DFT results

[rev-vdW-DF2] clean TiN(100) surface, ordered monolayer of the phosphonic acid C12H11O3P (R-PO(OH)2 → RPO3H* + ½ H2, R = biphenyl-4-yl), 3.74 molecules/nm², 1 per cell (remark: this kind of calculation missed its lab check): adlayer thickness from the outermost atom of the uncoated surface to that of the adsorbates, disregarding hydrogen = 10.1 angstrom
[harmonic transition-state theory on RPBE//rev-vdW-DF2] decomposition of adsorbed CH₃C(C)OH to adsorbed CH₃CC and adsorbed OH on the Ru(0001) surface: log10 k_fwd (s⁻¹) at 200 °C = 4.8, log10 k_fwd (s⁻¹) at 300 °C = 6.2, log10 k_fwd (s⁻¹) at 400 °C = 7.2, lg(k_rev/s⁻¹) at 300 °C, site-normalised, unit coverages = 4.2